First-principles data

DFT-r2SCAN gives Ag6ZnF8 in R-3 an electric field gradient V_zz at Ag of -5.77 ×10²¹ V/m², a η_Q(Ag) of 0.96, an electric field gradient V_zz at Zn of -0.22 ×10²¹ V/m², a η_Q(Zn) of 0.00, a Zn quadrupolar coupling magnitude of 0.663 MHz and a maximum zinc nuclear quadrupole resonance (NQR) frequency of 0.199 MHz.
r2SCAN+rVV10 predicts that La4SnSbTe2 in P2/m has a CIE L* of 66, a colour parameter a* of -3, a b* coordinate in CIELAB colour space of 2 and a CIE 1976 a,b chroma of 3.
DFT-HSE06 predicts that RbNdF4 in Pnma (remark: 4f levels left out) has a computed minimum vertical gap between the valence and conduction bands of 9.25 eV.
DFT-r2SCAN predicts that SrAg2 in Imma has a product of resistivity and electron mean free path along the least favourable axis of 23.2 ×10⁻¹⁶ Ω m².
DFT-r2SCAN gives La5GdN6 in P1 a m_e* at 18° from [1−10] of 0.46 m_0, a conduction-band effective mass along the [011] axis of 1.1 m_0 and a m_e* at 18° from [11−1] of 4.0 m_0.
DFT-HSE06 predicts that NaBiSn2S4 in Fmm2 has a computed band gap E_g of 0.00 eV.
DFT-r2SCAN predicts that Hf4NiCuP2 in Pm (remark: metallic, and in good metals electrons carry most of the heat) has a Pugh's ductility index (B/G) of 1.65, a compressional wave velocity of 5.18 km/s, a v_t of 3.00 km/s, an average speed of sound of 3.33 km/s, a Debye temperature θ_D of 391 K and a minimum lattice thermal conductivity κ_min of 0.97 W m⁻¹ K⁻¹.
DFT-r2SCAN gives TiV2Re3 in P4/mmm a number of 3d electrons per titanium atom in filled states of 2.9, a mean energy of the filled titanium 3d states measured from the Fermi level of -2.14 eV, a number of 3d electrons per vanadium atom in filled states of 3.9, a mean energy of the filled vanadium 3d states measured from the Fermi level of -2.42 eV, a number of 5d electrons per rhenium atom in filled states of 6.0 and a mean energy of the filled rhenium 5d states measured from the Fermi level of -2.76 eV.
DFT-r2SCAN gives Zr2CoCu in Fm-3m a DOS at E_F of 0.64 per eV per atom.
DFT-r2SCAN gives LiPb2MnO6 in R3 an orbital-resolved DOS at E_F for Pb 6s (eV⁻¹ per Pb atom) of 0.14, an orbital-resolved DOS at E_F for Pb 6p (eV⁻¹ per Pb atom) of 0.016, an orbital-resolved DOS at E_F for Mn 3d (eV⁻¹ per Mn atom) of 0.093 and an orbital-resolved DOS at E_F for O 2p (eV⁻¹ per O atom) of 0.095.
r2SCAN+rVV10 predicts that RbDy2Ag3Te5 in Cmcm (remark: 4f levels left out) has a computed band gap E_g of 1.20 eV.
DFT-r2SCAN gives KSr3RhO6 in R-3c a volume of 14.8 A^3/atom.
r2SCAN+rVV10 shifted to the HSE06 gap predicts that Pb7Bi4Se13 in C2/m has a long-wavelength limit of the optical refractive index n_∞ of 3.98, an optical permittivity ε_opt of 15.8, a refractive index at 589 nm of 5.47, a long-wavelength refractive-index anisotropy of 0.441, a Δn at 589 nm of 1.029 and an E_onset (direct absorption, α = 1/μm) of 1.38 eV.
DFT-r2SCAN predicts that Pd9InAl2 in P4/mmm (remark: metallic, and in good metals electrons carry most of the heat) has a Pugh's ductility index (B/G) of 3.73, a compressional wave velocity of 4.76 km/s, a v_t of 2.12 km/s, an average speed of sound of 2.39 km/s, a Debye temperature θ_D of 289 K and a minimum lattice thermal conductivity κ_min of 0.82 W m⁻¹ K⁻¹.
DFT-r2SCAN predicts that LiV2O6H in C2/c has a conduction-band effective mass at 2° from the c axis of 2.2 m_0, a m_e* along b of 5.0 m_0 and an effective electron mass at 2° to the a* axis of 6.3 m_0.
r2SCAN+rVV10 predicts that RbMgPuBr6 in P-31c has a formation energy of -1.85 eV per atom.
DFT-r2SCAN gives FeNi2Cu in I4/mmm a volume of 11.1 A^3/atom.
DFT-r2SCAN gives MgCu3Ga3 in R-3 a mean Bader basin volume V_Bader of Mg of 6.1 Å³, a mean Bader basin volume V_Bader of Cu of 16.4 Å³ and a mean Bader basin volume V_Bader of Ga of 18.0 Å³.
r2SCAN+U gives CeFe3(BO3)4 in R32 an electron effective mass m_n* (density of states) of 21 m_0, an effective conduction band density of states (300 K) of 2.5e+21 per cm³, an energy offset of the next same-spin conduction band of 0.00 eV, a hole density-of-states effective mass of 27 m_0, a valence-band effective DOS at 300 K of 3.6e+21 per cm³ and a spacing between the uppermost valence band and the next one of like spin of 1.82 eV.
DFT-r2SCAN predicts that Mg5Pd6Sb in Cmmm has a CIE L* of 78, a colour parameter a* of 6, a b* coordinate in CIELAB colour space of 10 and a CIE 1976 a,b chroma of 12.
r2SCAN+U predicts that LiCo(SO4)F in P-1 has a spacing between the uppermost valence band and the next one of like spin of 0.06 eV.
DFT-r2SCAN gives Ba2AgAu2 in Immm a Bader partial charge averaged over Ba sites of 1.24 e, a Bader partial charge averaged over Ag sites of -0.43 e and a Bader partial charge averaged over Au sites of -1.02 e.
DFT-r2SCAN gives La2Ag3Au in Pmm2 a DOS at E_F of 0.76 per eV per atom.
DFT-r2SCAN predicts that Ag8P in I4/mmm has a product of resistivity and electron mean free path along the least favourable axis of 17.4 ×10⁻¹⁶ Ω m².